First-principles data

We ran PBEsol on MgZnHf2O6 (R3) (remark: without LO-TO splitting) and found that its highest-frequency Γ mode without LO–TO splitting is 657 cm⁻¹.